r2SCAN+U+rVV10 gives GaMoO₃ (space group R32) a maximum local magnetic moment of 1.69 μ_B and a saturation magnetic polarisation J_s of 0.00 T. r2SCAN+rVV10 predicts that Ca₃Mn₃SnGe₂ (space group Cmme) has a heat of formation of -0.6 eV per atom. r2SCAN with spin-orbit coupling, self-consistent predicts that Ba₂FeOsO₆ (space group Fm3̄m) has a K (self-consistent r2SCAN+SOC) of 7.50 MJ/m³ and an E_MCA per magnetic atom (self-consistent r2SCAN+SOC) of 3.049 meV. hybrid DFT (HSE06) gives LiCu₂NbS₄ (space group I4̄) a theoretical energy band gap of 1.6 eV.